Crystal & Space group & System & Method & Remark & Result \\
\hline
Al2B6N5P3 & P3m1 & -4.5% (0001) biaxial strain, out-of-plane dimension fixed & PET-OMAD-S (machine-learned potential) & - & energy relative to the unstrained cell 61.25 meV/atom; mean in-plane stress, positive in tension -25.49 GPa \\
Ti4Ni4In2BiSb & I-4 & -1.5% (001) biaxial strain, out-of-plane dimension fixed & CHGNet 0.3.0 (machine-learned potential) & - & energy relative to the unstrained cell 7.492 meV/atom; mean in-plane stress, positive in tension -4.563 GPa \\
post-perovskite magnesium metasilicate & - & +2% strain along the [010] axis, no transverse cell relaxation & r²SCAN & - & energy relative to the unstrained cell 4.009 meV/atom; uniaxial stress, positive in tension 8.484 GPa \\
In4AlP4Sb & Imm2 & +0.75% uniaxial strain along [010] & r²SCAN & - & energy relative to the unstrained cell 0.416 meV/atom; uniaxial stress, positive in tension 0.676 GPa \\
InAlPAs & R3m & +1% biaxial strain in the (0001) plane & PBEsol & - & energy relative to the unstrained cell 2.083 meV/atom; mean in-plane stress, positive in tension 1.437 GPa \\
cesium potassium indium chloride (CsK2InCl6) & R3 & +2% (0001) biaxial strain & r²SCAN & - & energy relative to the unstrained cell 1.969 meV/atom; mean in-plane stress, positive in tension 0.451 GPa \\
TiSiC2 & P-4m2 & +2% uniaxial strain along [001], other dimensions held & MACE-MPA-0 (machine-learned potential) & - & energy relative to the unstrained cell 3.237 meV/atom; uniaxial stress, positive in tension 4.129 GPa \\
ordered Cd0.25Hg0.25Zn0.5Te & Cm & +2% strain along the [100] axis, no transverse cell relaxation & r²SCAN & - & energy relative to the unstrained cell 3.019 meV/atom; uniaxial stress, positive in tension 1.503 GPa \\
tungsten(VI) oxide (WO3) & P4/nmm & +1.5% [001]/[110] shear strain & vdW-DF3-opt1 & - & energy relative to the unstrained cell 0.585 meV/atom; shear stress 0.880 GPa \\
GaAlB2N4 & R3m & -1% biaxial strain in the (0001) plane & PET-OMAD-S (machine-learned potential) & - & energy relative to the unstrained cell 2.977 meV/atom; mean in-plane stress, positive in tension -5.875 GPa \\
ordered K0.5Na0.5Mg0.25Zn0.75P & Fmm2 & under uniaxial strain of +3% in the [100] direction & r2SCAN+D3(BJ)-ATM & - & energy relative to the unstrained cell 4.549 meV/atom; uniaxial stress, positive in tension 2.234 GPa \\
ordered In0.25Al0.75P0.5Sb0.5 & R3m & +1.5% (0001) biaxial strain & PBEsol+D3(BJ)+SOC & - & energy relative to the unstrained cell 4.731 meV/atom; mean in-plane stress, positive in tension 1.972 GPa \\
rocksalt titanium monocarbide & - & under uniaxial strain of +1% in the [110] direction & GFN1-xTB (tight binding) & - & energy relative to the unstrained cell 1.092 meV/atom; uniaxial stress, positive in tension 3.488 GPa \\
nickel platinum silver oxide (NiPtAg2O4) & P2/m & +3% strain along the [010] axis, no transverse cell relaxation & PET-OMat-S (machine-learned potential) & - & energy relative to the unstrained cell 7.079 meV/atom; uniaxial stress, positive in tension 5.393 GPa \\
SrLaAg2Ga2 intermetallic & P-3m1 & under uniaxial strain of +2.4% in the [11-20] direction & HSE06 & doubtful & energy relative to the unstrained cell 3.169 meV/atom \\
rubidium hexafluorotantalate (RbTaF6) & Fm-3m & under uniaxial strain of +3% in the [111] direction & vdW-DF-C09 & - & energy relative to the unstrained cell -0.106 meV/atom; uniaxial stress, positive in tension -0.019 GPa \\